First-principles data

Task: estimate the HSE06 hybrid DFT result for a N<sub>O</sub> center in a-Al<sub>3</sub>NO<sub>3</sub> (remark: this method missed its lab check in oxides; a learned potential made the glass).
Answer: standard deviation of the vertical 0 → -1 trap level above the valence band edge, taken over sites 0.38 eV and standard deviation of the vertical -1 → 0 trap level above the valence band edge, taken over sites 0.29 eV

Task: estimate the HSE06 hybrid DFT result for Zn on Si's site in amorphous SiO2 (remark: this method missed its lab check; a learned potential made the glass; HSE06 spreads holes too much in silica; often inside a band).
Answer: standard deviation of the vertical 0 → -1 trap level above the valence band edge, taken over sites 0.11 eV

Q: What does HSE06 hybrid DFT give for a Va<sub>N</sub> center in a-SiN<sub>1.333</sub> (remark: this method missed its lab check in oxides; a learned potential made the glass; only 4 of 12 sites gave a value)?
A: The standard deviation of the vertical +2 → +1 trap level above the valence band edge, taken over sites is 1.10 eV.

Task: estimate the HSE06 hybrid DFT result for a N<sub>i</sub> center in a-TeO<sub>2</sub> (remark: this method missed its lab check; a learned potential made the glass).
Answer: standard deviation of the vertical 0 → -1 trap level above the valence band edge, taken over sites 0.38 eV

Q: What does HSE06 hybrid DFT give for a Pd<sub>Ti</sub> center in a-TiO<sub>2</sub> (remark: this method missed its lab check; a learned potential made the glass; only 3 of 6 sites gave a value)?
A: The standard deviation of the vertical -2 → -3 trap level above the valence band edge, taken over sites is 0.27 eV.

Task: estimate the HSE06 hybrid DFT result for an Au<sub>i</sub> center in a-HfSiO<sub>4</sub> (remark: this method missed its lab check; a learned potential made the glass; only 3 of 6 sites gave a value; often inside a band).
Answer: standard deviation of the vertical +2 → +3 trap level above the valence band edge, taken over sites 0.19 eV

Q: What does HSE06 hybrid DFT give for Ir on Al's site in amorphous AlN (remark: this method missed its lab check in oxides; a learned potential made the glass; only 3 of 6 sites gave a value)?
A: The standard deviation of the vertical +1 → +2 trap level above the valence band edge, taken over sites is 0.25 eV.